LaB3O6 (R3), temperature: 300 by DFT-r2SCAN => c-axis lattice thermal conductivity at 300 K from the Boltzmann transport equation with r2SCAN 16.88 W/m-K